Crystal & Space group & System & Method & Remark & Result \\
\hline
monoclinic ZrO$_{2}$ & P2$_{1}$/c & N$_\text{O}$–Ti$_\text{Zr}$ pair, charge -1, on the O site with 4 Zr at 2.15 to 2.27 Å, atom: Zr with 6 O at 2.06 to 2.28 Å and 1 N at 2.17 Å, 2.2 Å from the defect & r2SCAN ΔSCF & such values missed their lab check, which had only other elements & core-level Zr 3d binding-energy shift (relative to the perfect crystal) -0.61 eV; initial-state part of the Zr 3d shift (relative to the perfect crystal) -0.46 eV; final-state (screening) part of the Zr 3d shift (relative to the perfect crystal) -0.15 eV \\
α-cristobalite SiO2(101) with 4.9 single silanols per nm² & - & band of the Al-O stretch of O bonded to two Al and C (mixed with the rock of CH3 bonded to C; skeletal bend at Al bonded to C and three O; one mode per cell) at the reacting site after the step O-SiMe3* + [AlMe2(OiPr)]2 → O-Al2Me3(OiPr)2* + SiMe4 (earlier: SiMe3(NMe2) binds at O-H and loses NMe2 as HNMe2), 1.6 nm² cell & DFT-PBEsol & not checked against measurements; the product may have lower forms & infrared intensity (per cell, field normal to the surface) 0.3 km/mol \\
(CH$_{3}$)$_{3}$CNH$_{2}$(ads) → (CH$_{3}$)$_{3}$CNH(ads) + H(ads) on Mo(110) at a Br precoverage of 5.3 nm⁻² & - & 1.12 nm² cell & harmonic transition-state theory on optB88-vdW//rev-vdW-DF2 & the same calculation in rev-vdW-DF2 missed its lab check on clean surfaces' barriers; the layer rearranges into a higher form than its reference, and a lower one may exist; any barrier to entering the layer is left out; may be too fast, as any rise to the separated fragments isn't counted & log10 of the reaction probability per collision from the gas (300 °C, if the layer doesn't block it) -3.9 \\
polar Pca2₁ Hf$_{0.5}$Zr$_{0.5}$O$_{2}$ containing Sc on 12.5% of cation sites together with compensating O-site vacancies on 3.12% of O sites & - & (001) film at 0% biaxial strain, one quasi-random Hf14Zr14Sc4O62 cell, uniform polarization reversal through the tetragonal structure & DFT-PBEsol & not checked against measurements & switching barrier 25.1 meV per formula unit; energy of the reversed state relative to the start, with the dopants left in place 6.9 meV per formula unit; spontaneous polarization (half the charge switched along c) 42.7 μC/cm² \\
(0001) surface of β-Si$_{3}$N$_{4}$ bearing 6.0 NH$_{2}$ and 6.0 NH per square nanometer & - & band of the antisymmetric N-H stretch of NH2 bonded to Si (one mode per cell) at the reacting site after the step N-HfCl(NH2)2* + NH3 → N-Hf(NH2)3* + HCl (earlier: HfCl4 binds at N-H and loses Cl as HCl, then NH3 replaces the grafted group's Cl with NH2, releasing HCl (twice)), 1.5 nm² cell & rev-vdW-DF2 & not checked against measurements; the product may have lower forms & infrared intensity (per cell, field normal to the surface) 0.4 km/mol \\
hafnon (HfSiO$_{4}$) & - & Y$_\text{Hf}$ center, charge 0, spin 1/2, about C1 symmetry, nucleus: O with 1 Si at 1.66 Å and 2 Hf at 2.20 to 2.28 Å, 2.31 Å from the atom with the most spin & DFT-HSE06 & the defect's images may have set the spin's place & net p spin on the atom (in its PAW sphere) 0.285 electrons \\
amorphous Ga-Zn-O with Ga:Zn = 1:1 & - & O atom (neighbours Ga at 1.83 Å (which has 5 O), Zn at 1.96 Å (4 O), Zn at 1.98 Å (4 O)), defect-free, quenched sample 3, 1 eV broadening, energy scale calibrated to ZnO's measured peak & LAK with a full core hole on r2SCAN geometries & such values missed their lab check; a learned potential made the glass & onset of the O K-edge absorption (where the cross-section reaches 0.25 Mb) 531.93 eV; centroid of the O K-edge absorption (over 528 to 548 eV) 538.57 eV; peak energy of the O K-edge absorption (1st of 4 peaks) 534.0 eV; peak energy of the O K-edge absorption (2nd of 4 peaks) 535.5 eV; peak energy of the O K-edge absorption (3rd of 4 peaks) 537.2 eV; peak energy of the O K-edge absorption (4th of 4 peaks) 545.9 eV \\
RhAl & Pm$\bar{3}$m & vacancy-mediated migration of tin, starting from Sn on Rh's site and a vacancy of Rh, whose lowest pair has Sn moved to Al's site & optB86b-vdW on r2SCAN geometries & not checked against measurements; may not be converged with the cell's size; the host rearranges differently round the pair and the lone vacancy & solute-vacancy binding energy (positive if they attract) 0.44 eV \\
AlH3(N(CH3)3) adsorbed on Al/Co-terminated CoAl(110) precovered with 6.6 Cl per nm² & - & 0.91 nm² cell & RPBE//rev-vdW-DF2 & the same calculation in rev-vdW-DF2 missed its lab check on clean surfaces; the layer rearranges into a higher form than its reference, and a lower one may exist & adsorption energy (negative if bound) -1.54 eV \\
MgAl$_{2}$O$_{4}$ spinel & - & K$_\text{Mg}$ center & r2SCAN with HSE06 band edges & a further charge may be stable; this method missed its lab check & highest stable charge 0.00 e; lowest stable charge -1 e \\
amorphous mixed oxide of indium, gallium and zinc in the atomic proportions 1:1:4 & - & Zn atom (bonded to 4 O at 1.91 to 2.14 Å), defect-free, quenched sample 6 & LAK on r2SCAN geometries & such values missed their lab check; a learned potential made the glass & quadrupole coupling C_Q of ⁶⁷Zn -22.0 MHz \\
amorphous In-Ga-Zn oxide (In:Ga:Zn = 2:1:1) & - & O atom (of a hydroxyl; neighbours Zn at 2.00 Å (which has 5 O), In at 2.18 Å (6 O), In at 2.25 Å (6 O); H at 1.007 Å; 1.01 Å from the defect) at interstitial H (charge +1; as a hydroxyl; nearest metals Ga at 2.4 Å, In at 2.5 Å, Zn at 2.6 Å, In at 2.6 Å and Zn at 3.0 Å) & r2SCAN with half a core hole & such values missed their lab check; a learned potential made the glass & shift of the onset of the O K-edge absorption (relative to the same atom without the defect) 1.81 eV; shift of the centroid of the O K-edge absorption (relative to the same atom without the defect) 1.62 eV \\
α-Ga$_{2}$O$_{3}$ (R-3c) doped with Ta on 6.25% of the Ga sites (2.6×10²¹ cm⁻³) & - & periodic array of neutral dopants, at the undoped r2SCAN lattice, no spin-orbit coupling & TASK on r2SCAN geometries & not checked against measurements; dopant states pin the Fermi level, so the carrier count is an estimate & shift of the valence band edge on doping (aligned at the host's cores) -0.084 eV; spectral weight kept by the valence band edge 94 %; share of the valence band edge on Ta 0.3 %; spin splitting of the valence band edge (minority minus majority) 0.008 eV; shift of the conduction band edge on doping (aligned at the host's cores) 0.161 eV; spectral weight kept by the conduction band edge 95 % \\
interstitial O at the coincidence interface of Si-terminated CoSi2(111) with N-terminated WC-type TaN(0001) & - & one solute atom per 0.86 nm², matched at 7:12 surface cells, rotated by 10.9°, TaN strained by -2.2% and -2.2% & RPBE & not checked against measurements; an idealized interface, with no sites tried inside the TaN; a lower structure may exist; the clean interface may be only metastable & segregation energy from an interstitial site in bulk CoSi2 (negative if bound) (most stable site) -1.58 eV \\
HfO2 & Pca21 & C on O's site, on the O site with 3 Hf neighbours at a mean 2.10 Å, net spin 1 μB at charge +1 and 0 μB at charge 0, in a metastable form at charge +1 & HISS & such values missed their lab check & emission width at 0 K (electron capture at charge +1) 0.51 eV; emission width at 0 K (hole capture at charge 0) 0.53 eV \\
encounter complex of the gas-phase oxidative addition Rh(Me-amd)(CO) + HBr -> RhH(Me-amd)Br(CO) & - & singlet; Me-amd: N,N'-dimethylacetamidinate & PBE0-D3(BJ)//ωB97X-D3(BJ) & not checked against measurements & enthalpy at 298 K relative to the separated reactants -76.1 kJ/mol \\
bare (100)-oriented germanium surface with asymmetric dimers in a primitive (2×2) pattern & - & C atom (bonded to H, 2 C and Pt) of intact adsorbed Pt(MeCp)Me3, coverage 0.78 per nm² & r2SCAN ΔSCF on r2SCAN+rVV10 geometries & not checked against measurements; partly dissociated, with a bond stretched by over 18%; at best metastable, as a reacted form is lower; less sure, as electrons probably drifted into a level that the hole pulls down & core-level C 1s binding-energy shift (relative to C bonded to H, 2 C and Pt in gaseous Pt(MeCp)Me3, 1.42, 1.43 and 2.33 Å from its heavy neighbours) -0.88 eV; final-state (screening) part of the C 1s shift (relative to C bonded to H, 2 C and Pt in gaseous Pt(MeCp)Me3, 1.42, 1.43 and 2.33 Å from its heavy neighbours) -1.63 eV \\
adsorbate-free (100) surface of Si$_{0.5}$Ge$_{0.5}$ with p(2×2)-ordered tilted dimers & - & C atom (bonded to 2 H and C, and to Ge of the surface) of intact adsorbed C2H4, coverage 0.82 per nm² & PBEsol ΔSCF on r2SCAN+rVV10 geometries & not checked against measurements; one random arrangement of the alloy & core-level C 1s binding-energy shift (relative to C bonded to 2 H and C in gaseous C2H4) -2.09 eV \\
intermediate of the gas-phase ligand exchange Hf(N(CH3)2)4 + AlCl3 → Hf(N(CH3)2)3Cl + Al(N(CH3)2)Cl2 & - & singlet, with both the old and the new bonds & ωB97X-D3(BJ) & - & Al-N distance (bond that the reaction forms) 1.89 Å; Al-N Mayer bond order (bond that the reaction forms) 0.72 \\
rutile GeO$_{2}$ (P42/mnm) containing 2.2×10²¹ cm⁻³ substitutional W on Ge sites (6.25% site fraction) & - & periodic array of neutral dopants, at the undoped r2SCAN lattice, site symmetry mmm, no spin-orbit coupling & TASK on r2SCAN geometries & not checked against measurements; another form is close in energy, and other methods may prefer it & theoretical mean energy of the lowest majority-spin impurity band in the gap (above the valence band edge) 1.99 eV; theoretical bottom of the lowest majority-spin impurity band in the gap (above the valence band edge) 1.87 eV; theoretical top of the lowest majority-spin impurity band in the gap (above the valence band edge) 2.06 eV; filling of the lowest majority-spin impurity band in the gap 100 %; share on W of the lowest majority-spin impurity band in the gap 78 %; share on W's neighbors of the lowest majority-spin impurity band in the gap 7 % \\
IrCl(CO)$_{3}$ on Cl/Ir(111) at an Cl precoverage of 6.8 atoms/nm² & - & 1.03 nm² cell & RPBE//rev-vdW-DF2 & the same calculation in rev-vdW-DF2 missed its lab check on clean surfaces; it may split as it lands & change in adsorption energy from the clean surface (positive if weaker) 2.24 eV \\
IrSi & Pnma & diffusion of interstitial phosphorus, at rest P takes a site of Si and pushes that atom out, in the fastest direction, along [010], under 1 bar of P2, as if the solution stayed dilute and no compound formed & r2SCAN + harmonic transition-state theory & not checked against measurements; the lowest interstitial has a host atom off its site, which may take a high barrier to reach; in the undisturbed crystal it would dissolve less, bind to vacancies more strongly and perhaps move faster; one saddle of the network is mostly a move of host atoms, with an assumed prefactor; one hop wasn't confirmed by a DFT saddle, so a barrier may be higher & log10 of the permeability in atoms/(m s) (100 °C) -14.7; log10 of the permeability in atoms/(m s) (400 °C) -0.4; log10 of the permeability in atoms/(m s) (800 °C) 6.2 \\
single Sb adatom at a type-A step edge (square microfacet) of Pd(111) & - & - & r2SCAN+rVV10 & not checked against measurements; the slab's magnetism may be an artefact & adsorption energy at the step's foot, from the free atom (negative if bound) -5.544 eV \\
rutile SnO2 & P42/mnm & interstitial Ag, in the lowest form on its migration path & DFT-HSE06 & not checked against measurements & lowest principal value of the elastic dipole (positive if it expands the crystal) (charge +1, Fermi level at the valence band top) 12.4 eV; middle principal value of the elastic dipole (positive if it expands the crystal) (charge +1, Fermi level at the valence band top) 18.1 eV; highest principal value of the elastic dipole (positive if it expands the crystal) (charge +1, Fermi level at the valence band top) 18.1 eV \\